First-principles data

Formula	Symmetry	Functional	Electrical resistivity at 300 K [micro-ohm cm]
C4Hf3Ta	Pm-3m	DFT (r2SCAN)	16.6